| formula | symmetry | functional | superconducting temperature by anisotropic Eliashberg theory in r2SCAN [K] |
|---|---|---|---|
| Cu5HgSn2Te4Se4 | P2, no. 3 | anisotropic Eliashberg theory in r2SCAN | 0.0 |
| ZrRhIn | P-62m, no. 189 | anisotropic Eliashberg theory in r2SCAN | 6.4 |